When a (0001) slab of NbMo6 (R-3m, rhombohedral) (t_film = 19.1 Å) is calculated with LDA, the density of states within about 0.2 eV of the Fermi energy is 0.714 states/eV per atom.

We ran BEEF-vdW on a (10-10) slab of YbPdPb (P-62m, hexagonal) (t_film = 20.3 Å) (remark: doubtful) and found that its density of states within about 0.2 eV of the Fermi energy is 0.500 states/eV per atom.

When a (100) slab of CaAuCuGe2 (I-4m2, tetragonal) (t_film = 10.6 Å) is calculated with PBEsol, the density of states within about 0.2 eV of the Fermi energy is 0.450 states/eV per atom.

We ran PBEsol on a (110) slab of MgTi2Nb (P4/mmm, tetragonal) (t_film = 4.7 Å) and found that its density of states within about 0.2 eV of the Fermi energy is 1.465 states/eV per atom.

When a (11-20) slab of Sc2BiS (R-3m, rhombohedral) (t_film = 5.7 Å) is calculated with HISS, the density of states within about 0.2 eV of the Fermi energy is 0.254 states/eV per atom.

We ran rMGGAC on a (110) slab of PdAl2 (Fm-3m, cubic) (t_film = 10.4 Å) and found that its density of states within about 0.2 eV of the Fermi energy is 0.436 states/eV per atom.

When a (100) slab of VPd7 (I4/mmm, tetragonal) (t_film = 3.9 Å) is calculated with r2SCAN, the density of states within about 0.2 eV of the Fermi energy is 0.798 states/eV per atom.

We ran PBEsol on the (100) surface of SrPd2Sb2 (P4/nmm) (9.3 Å film) and found that its density of states within about 0.2 eV of the Fermi energy is 0.458 states/eV per atom.

When Au2Zn3 (Fdd2, orthorhombic) is calculated with PBEsol, the density of states within about 0.2 eV of the Fermi energy is 0.251 states/eV per atom.

When the (110) surface of CrIrGa2 (Fm-3m) (6.4 Å film) is calculated with PBEsol, the density of states within about 0.2 eV of the Fermi energy is 0.548 states/eV per atom, the spin polarization ratio near the Fermi energy is 10.47 % and the largest on-site spin moment is 3.142 μ_B.

We ran LDA on a (100) slab of Au2Ag (Pnma, orthorhombic) (t_film = 11.6 Å) and found that its density of states within about 0.2 eV of the Fermi energy is 0.326 states/eV per atom.

When a (010) slab of PtNi5Al6 (Cmmm, orthorhombic) (t_film = 12.3 Å) is calculated with HSE06, the density of states within about 0.2 eV of the Fermi energy is 0.321 states/eV per atom.